Compound & System & Theory & Remark & Domain-wall binding energy of the defect (positive = bound) [eV] & Magnitude of the defect energy difference between the two domains [eV] \\
\hline
interstitial H⁺ attached to O at the 180° domain wall on (110) in tetragonal-phase PbTiO$_{3}$ & pseudomorphic to SrTiO$_{3}$, q = +1, defect coordinates (0.5, 0.5, 0) referred to the non-polar parent structure, defect coverage of one per 91 Å² of wall & HSE06 on r²SCAN+rVV10 geometries & not checked against measurements; uncorrected for its images' field, which can attract the wall & 0.182 & 0.000 \\
substitutional N_O defect at the (010) 180° domain wall of Pca2_1 HfO$_{2}$ & with the tetragonal pattern kept and the polar layers in register, at +1% biaxial strain across the polar axis, charge -1, defect at (0.25, 0.75, 0.25) of the non-polar parent's cell, 3-fold O site, one defect per 53 Å² of wall & r²SCAN+rVV10 & not checked against measurements; uncorrected for its images' field, which can attract the wall & 0.084 & 0.001 \\
O vacancy at the 180° domain wall on (010) in polar orthorhombic (Pca2₁) HfO$_{2}$ & with the tetragonal pattern reversed and the polar layers in register, which is locally Pbca, at -2% biaxial strain across the polar axis, charge +2, defect at (0.25, 0.75, 0.25) of the non-polar parent's cell, 3-fold O site, one defect per 52 Å² of wall & r²SCAN+rVV10 & not checked against measurements; uncorrected for its images' field, which can attract the wall & -0.004 & 0.000 \\
Si replacing Ga at the 180° (11$\bar{2}$0) DW in wurtzite-phase GaN & armchair inversion domain boundary, charge state +1, one defect per 114 Å² of wall area & r²SCAN on r²SCAN+rVV10 geometries & not checked against measurements; uncorrected for its images' field, which can attract the wall & 0.135 & 0.000 \\